First-principles data

compound  space group  case  functional  remark  ω_max(Γ) [cm-1]
cubic RuAg  Pm-3m  -  PBEsol  without LO-TO splitting  228
tetragonal ordered In0.8Ga0.2As0.8Sb0.2  I-4m2  biaxially strained by +0.75% in the (001) plane  PET-OMAD-S (machine-learned potential)  without LO-TO splitting  228
Ni2B  I4/mcm  at 8 GPa  r2SCAN  without LO-TO splitting  524
BaCd2S3  Immm  -  HSE06  without LO-TO splitting  260
Mg3CdTe4  P-43m  at 1 GPa  r2SCAN  without LO-TO splitting  278
Au4AgIn  C2/m  -  HSE06  without LO-TO splitting  149
Heusler TaCo2Al  -  biaxially strained by -2.25% in the (001) plane  r2SCAN  without LO-TO splitting  348
monoclinic Cd4Hg2S3TeSe2  Cm  biaxially strained by -3.6% in the (001) plane  SevenNet-0 (machine-learned potential)  without LO-TO splitting  275
tetragonal MgV2Rh3  P4/mmm  -  HISS  without LO-TO splitting  327
triclinic CdAl2SeTe3  P1  -  SG4  without LO-TO splitting  348
IrB  P63/mmc  -  PBEsol  without LO-TO splitting  663
trigonal RbAg3Se2  P-3m1  -  PET-MAD-S 1.6 (machine-learned potential)  without LO-TO splitting  252
MgAcGeBr  R-3m  at 0.5 GPa  rVV10  without LO-TO splitting  260
trigonal Rh3PtGa2  P-3m1  -  HSE06  without LO-TO splitting  232
rhombohedral Y6TeS12  R-3  -  r2SCAN  without LO-TO splitting  334
tetragonal Sr2Se3  I41md  at p = 1 GPa  HSE06  without LO-TO splitting  275
tetragonal Fr2KBiH2F4  I4/mmm  -  PBEsol  without LO-TO splitting  1230
Cd2SnO4  C2/m  -  r2SCAN  without LO-TO splitting  650
tetragonal Co2PtNi  I4/mmm  biaxially strained by -3% in the (100) plane  PBEsol  without LO-TO splitting  272
hexagonal Ti6PtAs2  P-62m  -  PET-OMat-S (machine-learned potential)  without LO-TO splitting  304
orthorhombic PdPtS2  Pmmm  -  PBEsol  without LO-TO splitting  444
cubic Cr3W5  Im-3m  -  PET-OMat-S (machine-learned potential)  without LO-TO splitting  288
Zr4TiGa  P4/mmm  -  HSE06  without LO-TO splitting  219
hexagonal BaAu2Al3  P6/mmm  -  PET-OMAD-S (machine-learned potential)  without LO-TO splitting  291